Crystal	Symmetry	Case	Method	Formation energy [eV]
WMoS3Se	Cm	neutral Se vacancy, 36-atom cell, from the pure elements	MACE-MPA-0+D3(BJ) (machine-learned potential)	2.6